Simulation summary

compound	system	functional	remark	result
bare (110)-oriented molybdenum surface	ordered monolayer of the sulfonic acid C8H18O3S (R-SO3H → RSO3* + ½ H2, R = octyl), 4.09 molecules per square nanometre, with 2 in the computational cell	r2SCAN+rVV10 on rev-vdW-DF2 geometries	this kind of calculation missed its lab check; such changes were mostly too negative	work function change upon coating -3.03 eV
bare (100)-oriented copper surface	ordered monolayer of the phosphonic acid C2H7O3P (R-PO(OH)2 → RPO3H* + ½ H2, R = ethyl), 4.51 molecules per square nanometre, with 2 in the computational cell	BEEF-vdW on rev-vdW-DF2 geometries	this kind of calculation missed its lab check; such changes were mostly too negative	work function change upon coating -1.17 eV
Al2O3(0001) (α phase, clean surface)	ordered monolayer of the thiol C6H6S (R-SH → RS* + H*, R = phenyl, H* on a surface anion), 2.56 molecules per square nanometre, with 1 in the computational cell	rev-vdW-DF2	this kind of calculation missed its lab check; such changes were mostly too negative	coating-induced vacuum level shift without band bending -0.51 eV
clean (001) surface of monoclinic HfO2	ordered monolayer of the amine C10H6F17N (R-NH2 → RNH2*, R = 1H,1H,2H,2H-perfluorodecyl), 3.79 molecules per square nanometre, with 1 in the computational cell	rev-vdW-DF2	this kind of calculation missed its lab check; such changes were mostly too negative	coating-induced vacuum level shift without band bending -1.54 eV